| Formula | Symmetry | Functional | net spin moment [μB/atom] |
|---|---|---|---|
| Cr3ReO8 | Cmmm | r²SCAN | 0.75 |